We ran PBEsol on Nb_4/W₂N(001), tetragonal β-Mo₂N prototype, unterminated (lowest-energy structure found, unreacted with the surface) (remark: the same calculation in r2SCAN+rVV10 missed its lab check; rests on an intact structure that is metastable against reacting with the surface; the surface is metastable, as it has a lower form) and found that its binding energy per atom against isolated adatoms (positive if bound) is 0.70 eV, its energy to detach one atom as an isolated adatom is 1.39 eV, its energy per atom relative to the bulk metal is 0.60 eV and its energy to split into adsorbed clusters of 2 and 2 atoms is 1.79 eV. When Ru 5-atom cluster on α-cristobalite SiO₂(101) with 4.9 Cl per square nanometre (lowest-energy structure found, unreacted with the surface) is calculated with r²SCAN+rVV10 (remark: this method missed its lab check; may include a change of the surface itself; rests on an intact structure that is metastable against reacting with the surface; the heaped form may be barely stable, or a saddle), the binding energy per atom against isolated adatoms (positive if bound) is 2.33 eV and the energy to detach one atom as an isolated adatom is 3.24 eV. We ran r²SCAN+rVV10 on a cluster of 2 Bi atoms on the bare InP(110) surface (lowest-energy structure found, unreacted with the surface) (remark: this method missed its lab check) and found that its binding energy per atom against isolated adatoms (positive if bound) is 0.26 eV, its energy to detach one atom as an isolated adatom is 0.52 eV and its binding energy per atom against free atoms (positive if bound) is 2.12 eV. We ran RPBE on an adsorbed Bi_3 cluster on the clean (001) surface of C54-type TiSi₂ (energetically lowest form found, including reactive binding to the surface) (remark: the same calculation in r2SCAN+rVV10 missed its lab check; it reacts with the surface, and a lower structure may well be missing; the thin slab distorts; the surface is metastable, as it has a lower form) and found that its binding energy per atom against isolated adatoms (positive if bound) is -0.23 eV and its binding energy per atom against free atoms (positive if bound) is 2.77 eV. We ran PBEsol on a cluster of 5 Fe atoms on the bare RuO₂(110) surface (lowest-energy structure found, unreacted with the surface) (remark: the same calculation in r2SCAN+rVV10 missed its lab check; rests on an intact structure that is metastable against reacting with the surface; the slab's magnetism may be an artefact) and found that its binding energy per atom against isolated adatoms (positive if bound) is 0.51 eV, its energy to detach one atom as an isolated adatom is 0.60 eV, its energy per atom relative to the bulk metal is 0.85 eV, its binding energy per atom against free atoms (positive if bound) is 4.80 eV and its energy to split into adsorbed clusters of 3 and 2 atoms is 0.86 eV. We ran rev-vdW-DF2 on Bi_4 on clean rutile TiO₂(110) (lowest-energy structure found, unreacted with the surface) (remark: the same calculation in r2SCAN+rVV10 missed its lab check; depends on the slab's thickness) and found that its binding energy per atom against isolated adatoms (positive if bound) is 1.35 eV, its energy to detach one atom as an isolated adatom is 1.62 eV, its binding energy per atom against free atoms (positive if bound) is 2.46 eV and its energy to split into adsorbed clusters of 2 and 2 atoms is 2.06 eV. We ran r²SCAN+rVV10 on a 4-atom Ag nanocluster on Mo(110) with O occupying threefold hollows in a (2×1) superstructure at 50% of a monolayer (lowest-energy structure found, unreacted with the surface) (remark: this method missed its lab check; a larger cell may hold a lower, longer shape) and found that its binding energy per atom against isolated adatoms (positive if bound) is 0.08 eV, its energy to detach one atom as an isolated adatom is -0.27 eV, its energy per atom relative to the bulk metal is 0.70 eV and its binding energy per atom against free atoms (positive if bound) is 2.47 eV. When a cluster of 3 Fe atoms on the bare TaC(100) surface (lowest-energy structure found, unreacted with the surface) is calculated with RPBE (remark: the same calculation in r2SCAN+rVV10 missed its lab check), the binding energy per atom against isolated adatoms (positive if bound) is 0.59 eV, the energy to detach one atom as an isolated adatom is 0.85 eV, the energy per atom relative to the bulk metal is 1.07 eV and the binding energy per atom against free atoms (positive if bound) is 3.20 eV.